DFT results

Q: What does DFT-LDA give for Pb3ZnS2Se2 (R3m) (on the lattice of Pb3CdS2Se2)?
A: The calculated direct gap E_g,dir is 0.567 eV.

Q: What does r²SCAN+SOC give for NbTaW (Amm2)?
A: The heat of formation is -0.04 eV per atom.

Task: estimate the r2SCAN meta-GGA result for N2TiWZr2 (Amm2).
Answer: heat of formation -1.10 eV per atom

Task: estimate the HSE06 hybrid DFT result for CuMgZr4 (P4/mmm).
Answer: mean density of states in a window of roughly ±0.4 eV centred on E_F 0.552 states/eV per atom

Q: What does r²SCAN+SOC give for YZr2N3 (I4/mmm) (+1% biaxial strain in the (001) plane, other dimensions held)?
A: The calculated electronic band gap is 0.00 eV.

Task: estimate the optB88-vdW result for AgCu2Pt (Cmmm).
Answer: mean density of states in a window of roughly ±0.2 eV centred on E_F 0.318 states/eV per atom and ⟨v_F⟩ 7.230 10⁵ m/s

Task: estimate the MACE-MPA-0+D3(BJ) (machine-learned potential) result for GaK2LuO4 (P2/m).
Answer: heat of formation -2.46 eV per atom

Q: What does SOGGA give for Ba3MgO (Pm-3m) (biaxially strained by +1% in the (001) plane)?
A: The mean density of states in a window of roughly ±0.2 eV centred on E_F is 0.997 states/eV per atom, the strain energy is 0.479 meV/atom and the average in-plane stress (tensile positive) is 0.273 GPa.

Task: estimate the optB88-vdW result for BaBiISr (R3m).
Answer: heat of formation -1.50 eV per atom

Task: estimate the SevenNet-0 (machine-learned potential) result for Be2Zn3SSe4 (R3m).
Answer: mean atomic volume 20.5 Å^3/atom

Q: What does PET-OMAD-S (machine-learned potential) give for AgPdPtZn (Pmmm)?
A: The Hill shear modulus is 51.30 GPa, the Young's modulus E in the Hill approximation is 139.7 GPa, the Poisson's ratio (Voigt–Reuss–Hill average) is 0.362, the polycrystalline longitudinal sound velocity is 4.211 km/s, the v_t (polycrystal) is 1.960 km/s and the elastic Debye temperature θ_D is 267.9 K.

Task: estimate the DFT (PBEsol) result for BIn3P4 (P-4m2).
Answer: elastic Debye temperature θ_D 336.9 K